First-principles data

r2SCAN+D3(BJ) gives C1 Ge2 Si3 in P-4m2, no. 115 (remark: doubtful: it includes the strain energy of another functional's geometry) an enthalpy of formation of 0.28 eV per atom.